First-principles data

crystal & symmetry & case & theory & remark & result \\
\hline
antiperovskite Y3TlC & Pm-3m & - & PET-MAD-S 1.6 (machine-learned potential) & - & cell volume per atom 23.6 A^3/atom \\
zinc telluride & - & neutral interstitial tellurium, 32-atom host supercell, Te-rich regime & DFT (LDA) & doubtful: it includes the strain energy of another functional's geometry & energy of formation 2.04 eV \\
antifluorite lithium sulphide & Fm-3m & neutral interstitial hydrogen atom, 48-atom simulation cell & PBEsol+D3(BJ) & doubtful & calculated widest gap in the density of states around E_F 2.393 eV \\
monoclinic YAlSc2In2N6 & C2 & - & DFT-PBE & - & heat of formation -0.90 eV per atom \\
MnCo & P-6m2 & (11-20) surface, 7.3 Å film & PET-OMat-S (machine-learned potential) & - & surface energy per unit area 2.77 J m⁻² \\
ilmenite NiTiO3 & R-3 & Fe substituting for Ni, 25% Fe & WC & not the ground state & cell spin magnetic moment 10 μ_B; highest spin moment of any atom 3.740 μ_B \\
GeBi2Sb2S7 & P3m1 & neutral H interstitial, 36-atom cell & rVV10 & - & maximum host-atom displacement Δr_max 0.753 Å \\
trigonal PbCdSnTe3 & P3m1 & - & DFT-r2SCAN & - & heat of formation -0.38 eV per atom \\